DFT results

Al2In2AsPSb2 (space group Pm); PBEsol+D3(BJ) (remark: doubtful: it includes the strain energy of another functional's geometry); enthalpy of formation -0.1 eV per atom
Bi2KCsO6 (space group Fm-3m); DFT (PBEsol); enthalpy of formation -1.1 eV per atom
HfZr4N5 (space group R-3m); DFT (PBE) (remark: doubtful: it includes the strain energy of another functional's geometry); enthalpy of formation -2.0 eV per atom
TaAgCs2S4 (space group Fddd); DFT (PBEsol); enthalpy of formation -1.1 eV per atom
GaIn2Sb3 (space group Imm2); DFT-LDA (remark: doubtful: it includes the strain energy of another functional's geometry); enthalpy of formation -0.1 eV per atom
BiSbAsPO10 (space group P1); r2SCAN meta-GGA (remark: doubtful: it includes the strain energy of another functional's geometry); enthalpy of formation -1.5 eV per atom
In5AsSb4 (space group R3m); DFT (PBE); enthalpy of formation -0.1 eV per atom
Mn2CsP2 (space group I4/mmm); SCAN (remark: doubtful: it includes the strain energy of another functional's geometry); enthalpy of formation -0.5 eV per atom
Ni4Pt6CoFe (space group I4/mmm); DFT (PBEsol); enthalpy of formation -0.1 eV per atom
OsRu3GeSn3 (space group P1); AM05; enthalpy of formation 0.0 eV per atom
Ge3Sn2SiN8 (space group Pm); r2SCAN meta-GGA; enthalpy of formation -0.2 eV per atom
Nb2TaSb (space group Ama2); WC (remark: doubtful: it includes the strain energy of another functional's geometry); enthalpy of formation -0.3 eV per atom